Crystal & Symmetry & Theory & Calculated density [g/cm3] & Nearest-neighbor distance averaged over all atoms [angstrom] & Unit cell dimension a [angstrom] & Unit-cell parameter c [angstrom] & Average distance from the N site to its 4 nearest neighbors [angstrom] \\
\hline
Y2BiN2 & I4/mmm & r²SCAN & 6.132 & 2.543 & 3.932 & 14.53 & 2.230 \\